{"formula": "LiCaSb", "sg": "Pnma, orthorhombic", "case": "(001) facet, Ca-terminated, with Sb beneath", "xc": "r2SCAN", "tensile surface stress averaged over directions [N/m]": -0.4}